According to HSE06 ΔSCF on r²SCAN+rVV10 geometries, a Ta atom (bonded to 4 N, and to Si of the surface) of intact adsorbed Ta(NtBu)(NEt2)3 on clean Si(100)-p(2×2) with buckled dimers (coverage 0.42 × 10¹⁴ cm⁻²) (remark: not checked against measurements; at best metastable, as a reacted form is lower; less sure, as electrons probably drifted into a level that the hole pulls down; less sure for a transition metal in a compound) has a core-level Ta 4f7/2 binding-energy shift (relative to Ta bonded to 4 N in gaseous Ta(NtBu)(NEt2)3) of 0.74 eV.
According to r²SCAN+rVV10, Mn4 cluster adsorbed on the bare WC(0001) surface with W termination (not reacted with the substrate) (remark: this method missed its lab check) has an energy change on going from the flat-lying to the heaped or upright form of 1.16 eV.
At the ωB97M-V/SMD//B3LYP-D4 level, the second intermediate in the aqueous cleavage of the Ti-O bond of Ti(OH)3-OTi(OH)3 (a cluster model of TiO2) by oxalic acid (3 further explicit waters, etchant at 1 mol/L, a path on which the metal first binds the new group; at this point: with the bond whole and a new group other than water on the metal) shows a Wiberg bond index (WBI) for the Ti-O bond to the departing group of 0.82, an IAO atomic charge at the Ti centre of 1.48 e and an IAO partial charge of the leaving oxygen atom of -0.67 e.
At the RPBE//r²SCAN+rVV10 level, the etch step (*O)3Si(OH) + HF(g) + NH3(g) → (*O)2SiF(OH) + *OH + NH3(g) (HF breaking the Si-O back bond, with NH3 as the proton's relay) on OH-covered amorphous SiO2 (4.1 nm⁻²) (1.45 nm² cell, Si site starting with 1.59, 1.61, 1.64 and 1.65 Å bonds to O) (remark: not checked against measurements; one patch of a glass that a learned potential made; one site of one small amorphous model; the surface is metastable, as it has a lower form) shows a ΔEr from isolated reactants to desorbed products of -1.20 eV, an overall reaction energy at the most favorable site found, separated reactants to separated products of -1.25 eV, an energy of the adsorbed products relative to the separated reactants, before desorption of -1.64 eV and a product desorption energy of 0.43 eV.